When I-substituted In<sub>2</sub>O<sub>3</sub> (Ia-3, 2.08% of O atoms replaced, dopant density 9.5×10²⁰ cm⁻³) (periodic neutral impurities, r2SCAN lattice of the undoped host, spin-orbit coupling neglected) is calculated with HSE06 on r2SCAN geometries (remark: not checked against measurements), the Fermi level relative to the conduction band minimum is 1.213 eV.

We ran DFT-PBEsol on the band of the symmetric C-H stretch of CH3 bonded to C (one mode per cell) at the reacting site after the step O-H* + Ru(EtCp)(dmpd) → O-Ru(EtCp)* + Hdmpd (dmpd = 2,4-dimethylpentadienyl) on hydroxylated monoclinic HfO2(-111), with 2.3 terminal OH and 2.3 bridging OH per nm² (1.3 nm² cell) (remark: the product may have lower forms) and found that its average bond length for the stretching mode is 1.104 Å.

When a substitutional F impurity at the O site paired with the Ga vacancy in beta-Ga<sub>2</sub>O<sub>3</sub> in C2/m (Ga site with 4 O neighbours at a mean 1.84 Å and O site with 3 Ga neighbours at a mean 1.91 Å, magnetic moment 3 μ_B at q = +1 and 2 μ_B at q = 0, metastable configuration at q = 0) is calculated with DFT-r2SCAN (remark: the spin is unsure; from an extrapolated curve; such values missed their lab check), the Franck–Condon shift d<sub>FC</sub> in charge state +1, from the geometry of charge state 0 is 0.88 eV and the HR factor, q = +1, starting at the q = 0 geometry is 21.

We ran transition-state theory with Eckart tunneling on PBE0-D3(BJ)//ωB97X-D3(BJ) on SiBr(OH)<sub>3</sub> + H<sub>2</sub>O → Si(OH)<sub>4</sub> + HBr (gas-phase protonolysis) (remark: the same calculation in ωB97M-V missed its lab check on rates) and found that its log10 rate constant (cm3 molecule-1 s-1, 100 °C, high-P limit) is -21.2, its log10 rate constant (cm3 molecule-1 s-1, 200 °C, high-P limit) is -19.8, its log10 rate constant (cm3 molecule-1 s-1, 300 °C, high-P limit) is -18.8 and its log10 rate constant (cm3 molecule-1 s-1, 400 °C, high-P limit) is -18.0.